DFT results

amorphous SiO2 with 4.1 OH per nm², reaction O-[C3H9Si]* + Ru(acac)2(CO)2 → O-Ru(acac)(CO)2* + [C3H9Si]acac (Ru(acac)2(CO)2 = bis(acetylacetonato)dicarbonylruthenium) at a full inhibitor layer of (dimethylamino)trimethylsilane (bound by SiMe3(NMe2) + H* → SiC3H9* + C2H7N; 2.8 per nm²), less one molecule per cell,, 1.45 nm² cell; HSE06-D3(BJ)//r²SCAN+rVV10 (remark: not checked against measurements; a higher saddle may lie on the way; crowded by its periodic images; one patch of a glass that a learned potential made; the slab has a lower form); activation energy E_a referenced to the adsorbed state: 3.23 eV
Cu (111), bare, reaction Ru(EtCp)(NC4H4) → Ru(NC4H4)* + EtCp* (Ru(EtCp)(NC4H4) = (ethylcyclopentadienyl)(pyrrolyl)ruthenium), 0.88 nm² cell; RPBE//r²SCAN+rVV10 (remark: r2SCAN+rVV10 missed its lab check on barriers; a lower, reacted state exists; crowded by its periodic images; the saddle may be that of another motion); activation energy E_a referenced to the adsorbed state: 3.19 eV
Si(100)-p(2×2) (bare surface, buckled dimers), reaction GeH4 → GeH3* + H*, 1.18 nm² cell; r²SCAN+rVV10 (remark: this method missed its lab check on barriers; a lower path may exist); activation energy E_a referenced to the adsorbed state: 0.35 eV; transition-state energy relative to the separated reactants: -0.13 eV
strained Ge(001)-2x1:H (−3.0% in-plane, negative for compression), reaction H* + H* → H2(g) (recombinative desorption) at the two atoms of one dimer (Ge-H and Ge-H), 2.41 nm² cell; HSE06-D3(BJ)//r²SCAN+rVV10 (remark: r2SCAN+rVV10 missed its lab check on barriers); activation barrier: 2.24 eV; E_b,rev referenced to the adsorbed products: 0.95 eV
hydroxylated monoclinic ZrO2 (-111) surface with a bridging OH density of 4.5 nm⁻², reaction hexyne → C6H10* (in which its C bonds to the surface's O; hexyne = 3-hexyne), 1.33 nm² cell; optB88-vdW//r²SCAN+rVV10 (remark: r2SCAN+rVV10 missed its lab check on barriers); activation energy E_a referenced to the adsorbed state: 1.27 eV; transition-state energy relative to the separated reactants: 0.39 eV
hydroxylated α-Al2O3(0001) with 15.3 bridging OH/nm², reaction O-H* + SiH4 → O-SiH3* + H2 (first ligand exchange), 1.37 nm² cell; RPBE//r²SCAN+rVV10 (remark: r2SCAN+rVV10 missed its lab check on barriers); E_a (relative to the adsorbed state): 1.76 eV; transition-state energy relative to the separated reactants: 1.94 eV; E_b,rev referenced to the adsorbed products: 0.73 eV; maximum uphill energy along the full pathway through desorption, from any state to any later one: 1.94 eV
otherwise bare GaN(10-10), reaction Cl* + H* → HCl(g) (recombinative desorption) at two top atoms that surface each other across a trough (Ga-Cl and N-H), 1.32 nm² cell; rev-vdW-DF2//r²SCAN+rVV10 (remark: r2SCAN+rVV10 missed its lab check on barriers; no saddle was found); activation barrier: 2.62 eV
otherwise hydrogen-covered 4H-SiC(000-1), reaction BH2* → BH* + H* (decomposition of an adsorbed fragment; the group's H moves to a surface C atom that is two bonds from its site) at two neighbouring top atoms (C-BH2 and bare C), 0.98 nm² cell; ωB97M-V//r²SCAN+rVV10 with a CCSD(T) cluster correction (remark: r2SCAN+rVV10 missed its lab check on barriers); activation barrier: 1.26 eV; reverse barrier: 1.33 eV